Computed values

When a neutral Hf-site vacancy in hexagonal HfTi3C2 (space group P63/mmc) (48-atom supercell, elemental reference states) is calculated with DFT-PBEsol, the E_form is 2.55 eV.
We ran HISS on Al12Si (space group Im-3) (remark: doubtful) and found that its electronic DOS in a window of about ±0.4 eV centered on the Fermi energy is 0.368 states/eV per atom.
We ran r2SCAN+D3(BJ) on a substitutional vanadium impurity at the Ta site (site 2 of 2) in triclinic Ta2W3S8Se2 (space group P1) (site fraction 1/4) and found that its electronic DOS in a window of about ±0.4 eV centered on the Fermi energy is 0.240 states/eV per atom.
When Ga substituting for Cu in CaCuO2 (space group P4/mmm) (1 in 8) is calculated with DFT-r2SCAN, the electronic DOS in a window of about ±0.4 eV centered on the Fermi energy is 0.149 states/eV per atom.
We ran LAK on a neutral Al-on-As antisite in Ti6AlAs2 (space group P31m) (27-atom cell, from the pure elements) (remark: doubtful: it includes the strain energy of another functional's geometry) and found that its E_form is 2.16 eV.
When a substitutional Pt impurity at the Nb site in WC-type NbN (site fraction 1/18) is calculated with r2SCAN+SOC, the energy of substitution is 4.95 eV.
We ran optPBE-vdW on As substituting for S (site 3 of 4) in a sheet of Sn3GeS4Se4 (1 in 12) and found that its calculated largest energy gap near the Fermi level is 0.509 eV and its calculated gap between the highest occupied and lowest unoccupied levels is 0.000 eV.
When the (100) surface of RbLiSe (space group P4/nmm) (6.8 Å film) is calculated with DFT-PBEsol, the average nearest-neighbor distance ⟨dNN⟩ is 2.804 angstrom, the height difference between the highest and lowest nuclei in the film is 4.795 angstrom and the minimum interatomic distance is 2.481 angstrom.
When orthorhombic Sr3Zn6Ga3PbGe2 (space group Fmm2) is calculated with DFT-r2SCAN, the electronic DOS in a window of about ±0.4 eV centered on the Fermi energy is 0.243 states/eV per atom and the mixing enthalpy with respect to I4mm SrZn2GaGe and I4mm SrZn2GaPb is 2.670 meV/atom.
When a neutral Cs-site vacancy in monoclinic Cs2ZrCl4Br2 (space group C2/m) (periodic cell with 36 atoms) is calculated with DFT-r2SCAN, the average outward displacement of the defect's nearest neighbors is 0.032 angstrom and the maximum displacement of a host atom from its unrelaxed position is 0.170 angstrom.
We ran DFT-PBEsol on hexagonal MoRu2Co (space group P-6m2) and found that its lowest optical phonon frequency at Γ (imaginary shown as negative) is 103.3 1/cm.
We ran DFT-r2SCAN on neutral antisite Cu on the P sublattice (7-fold site) in trigonal Ca3Mg2Cu2P4 (space group P-3m1) (33-atom supercell, elemental reference states) and found that its E_form is 4.51 eV.
We ran DFT-PBEsol on a substitutional W impurity at the Cr site in orthorhombic CrPtPdNi (space group F222) (site fraction 1/8) and found that its electronic DOS in a window of about ±0.4 eV centered on the Fermi energy is 1.017 states/eV per atom, its spin polarization P close to the Fermi level is 9.37 %, its net spin magnetisation per cell is 1.445 Bohr magnetons and its highest spin magnetic moment among all atomic sites is 2.500 Bohr magnetons.
When tetragonal TaWN (100) (space group P4/nmm) (d_slab = 6.1 Å) is calculated with DFT-r2SCAN, the electronic DOS in a window of about ±0.2 eV centered on the Fermi energy is 0.648 states/eV per atom.
When a sheet of GaBNP (space group C2/m) (1 layer) is calculated with r2SCAN+D3(BJ)-ATM, the cleaving energy is 0.38 J m⁻².
When a 2D slab of rhombohedral CdSnSeTe (space group R3m) (2 monolayers) is calculated with rev-vdW-DF2, the electronic DOS in a window of about ±0.2 eV centered on the Fermi energy is 0.155 states/eV per atom.